First-principles data

With r2SCAN+rVV10, we obtain for C₂₂H₃₂Cl₂Cu₂N₆O₁₀ (space group P1̄, #2) a mean Bader basin volume (N) of 11.5 Å³, a mean Bader basin volume (H) of 5.5 Å³, a mean Bader basin volume (Cu) of 12.2 Å³, a mean Bader basin volume (C) of 8.9 Å³, a mean Bader basin volume (O) of 16.4 Å³ and a mean Bader basin volume (Cl) of 5.3 Å³.